First-principles data

r2SCAN gives tetragonal Ti<sub>5</sub>Mn (P4/mmm, No. 123) a titanium 3d occupation number per atom of 2.9, a barycentre of the filled part of the Ti 3d band referenced to the Fermi energy of -1.33 eV, a manganese 3d occupation number per atom of 6.1 and a barycentre of the filled part of the Mn 3d band referenced to the Fermi energy of -1.45 eV.

r2SCAN predicts that orthorhombic Pu<sub>2</sub>ZnSi<sub>3</sub> (Fmmm, No. 69) has a silicon 3p occupation number per atom of 2.8 and a barycentre of the filled part of the Si 3p band referenced to the Fermi energy of -3.52 eV.

r²SCAN+rVV10 predicts that monoclinic C<sub>11</sub>H<sub>10</sub>O<sub>3</sub>N<sub>2</sub>S (Cm, No. 8) has a carbon 2p occupation number per atom of 2.6, a barycentre of the filled part of the C 2p band referenced to the valence band edge E<sub>v</sub> of -4.76 eV, a hydrogen 1s occupation number per atom of 0.7, a barycentre of the filled part of the H 1s band referenced to the valence band edge E<sub>v</sub> of -5.21 eV, an oxygen 2p occupation number per atom of 4.6 and a barycentre of the filled part of the O 2p band referenced to the valence band edge E<sub>v</sub> of -3.25 eV.

r2SCAN predicts that rhombohedral In<sub>2</sub>AsSe (R-3m, No. 166) has an indium 5s occupation number per atom of 1.2, a barycentre of the filled part of the In 5s band referenced to the Fermi energy of -5.17 eV, an indium 5p occupation number per atom of 1.5, an arsenic 4s occupation number per atom of 1.6, a barycentre of the filled part of the As 4s band referenced to the Fermi energy of -10.80 eV and an arsenic 4p occupation number per atom of 3.7.

r2SCAN predicts that tetragonal La<sub>2</sub>Cu<sub>4</sub>Sn<sub>3</sub>Ge (P-4m2, No. 115) has a tin 5s occupation number per atom of 1.4, a barycentre of the filled part of the Sn 5s band referenced to the Fermi energy of -7.63 eV, a tin 5p occupation number per atom of 3.1, a barycentre of the filled part of the Sn 5p band referenced to the Fermi energy of -2.74 eV, a germanium 4s occupation number per atom of 1.6 and a barycentre of the filled part of the Ge 4s band referenced to the Fermi energy of -8.34 eV.

r2SCAN predicts that tetragonal Zn<sub>3</sub>Al<sub>12</sub>Ge (P4/mmm, No. 123) has a zinc 3d occupation number per atom of 9.9, a barycentre of the filled part of the Zn 3d band referenced to the Fermi energy of -7.96 eV, an aluminum 3p occupation number per atom of 2.2, a barycentre of the filled part of the Al 3p band referenced to the Fermi energy of -4.63 eV, a germanium 4s occupation number per atom of 1.5 and a barycentre of the filled part of the Ge 4s band referenced to the Fermi energy of -7.74 eV.

r2SCAN gives hexagonal ZrRhGe (P-62m, No. 189) a germanium 4p occupation number per atom of 3.0 and a barycentre of the filled part of the Ge 4p band referenced to the Fermi energy of -3.62 eV.

r²SCAN+rVV10 predicts that tetragonal Ba<sub>2</sub>Pt<sub>4</sub>InBi<sub>3</sub> (P-4m2, No. 115) has an indium 5p occupation number per atom of 2.2, a bismuth 6s occupation number per atom of 1.8, a barycentre of the filled part of the Bi 6s band referenced to the Fermi energy of -11.34 eV, a bismuth 6p occupation number per atom of 3.5 and a barycentre of the filled part of the Bi 6p band referenced to the Fermi energy of -3.52 eV.

r²SCAN+U predicts that monoclinic Ba<sub>2</sub>LaWO<sub>6</sub> (C2/m, No. 12) has a barium 5p occupation number per atom of 5.9, a barycentre of the filled part of the Ba 5p band referenced to the valence band edge E<sub>v</sub> of -13.05 eV, a lanthanum 5d occupation number per atom of 1.3, a barycentre of the filled part of the La 5d band referenced to the valence band edge E<sub>v</sub> of -4.38 eV, a lanthanum 4f occupation number per atom of 0.3 and a barycentre of the filled part of the La 4f band referenced to the valence band edge E<sub>v</sub> of -3.46 eV.

r²SCAN+rVV10 gives triclinic C<sub>11</sub>H<sub>18</sub>EuI<sub>2</sub>N<sub>4</sub>O<sub>3</sub> (P-1, No. 2) an iodine 5p occupation number per atom of 5.6 and a barycentre of the filled part of the I 5p band referenced to the valence band edge E<sub>v</sub> of -2.39 eV.

r2SCAN predicts that Sr2FeO3S (P4/nmm) has an iron 3d occupation number per atom of 5.8, a barycentre of the filled part of the Fe 3d band referenced to the Fermi energy of -4.91 eV, an oxygen 2p occupation number per atom of 5.1, a barycentre of the filled part of the O 2p band referenced to the Fermi energy of -3.09 eV, a sulfur 3p occupation number per atom of 5.1 and a barycentre of the filled part of the S 3p band referenced to the Fermi energy of -1.65 eV.

r²SCAN+rVV10 predicts that FrNbS3 (Pnma) has a niobium 4d occupation number per atom of 3.8, a sulfur 3p occupation number per atom of 4.6 and a barycentre of the filled part of the S 3p band referenced to the valence band edge E<sub>v</sub> of -1.81 eV.

r²SCAN+rVV10 gives CsIn5Br6 (C2/m) a cesium 5p occupation number per atom of 6.0, a barycentre of the filled part of the Cs 5p band referenced to the valence band edge E<sub>v</sub> of -8.69 eV, an indium 5s occupation number per atom of 1.9, a barycentre of the filled part of the In 5s band referenced to the valence band edge E<sub>v</sub> of -3.09 eV, an indium 5p occupation number per atom of 0.9 and a bromine 4p occupation number per atom of 5.4.

r²SCAN+rVV10 gives AgGaCl4 (I-4) a silver 4d occupation number per atom of 9.9, a barycentre of the filled part of the Ag 4d band referenced to the valence band edge E<sub>v</sub> of -1.23 eV, a gallium 4s occupation number per atom of 0.9, a barycentre of the filled part of the Ga 4s band referenced to the valence band edge E<sub>v</sub> of -8.32 eV, a gallium 4p occupation number per atom of 1.5 and a chlorine 3p occupation number per atom of 5.4.

r2SCAN gives Sc4Ni2PdAu (R-3m) a gold 5d occupation number per atom of 9.5 and a barycentre of the filled part of the Au 5d band referenced to the Fermi energy of -5.61 eV.

r2SCAN predicts that rhombohedral CaPd<sub>4</sub>In<sub>2</sub>Al (R-3m, No. 166) has an aluminum 3p occupation number per atom of 2.0 and a barycentre of the filled part of the Al 3p band referenced to the Fermi energy of -4.06 eV.